When GaHf4N2 (Cmcm) is calculated with r²SCAN, the compression modulus is 193 GPa. When VTaHfN (P4/nmm) is calculated with r²SCAN, the compression modulus is 226 GPa. When HfPt31S32 (Imm2) is calculated with r²SCAN, the compression modulus is 134 GPa. We ran r²SCAN on BeCu3S4 (I-42m) and found that its compression modulus is 92 GPa. When CoP (Pnma) is calculated with PBEsol, the compression modulus is 221 GPa. We ran r²SCAN on Al2Pt3Y (P63/mmc) and found that its compression modulus is 153 GPa. We ran r²SCAN on AgSeCN (R3m) and found that its compression modulus is 26 GPa. When Ti2In2O7 (Fd-3m) is calculated with r²SCAN+rVV10, the compression modulus is 210 GPa.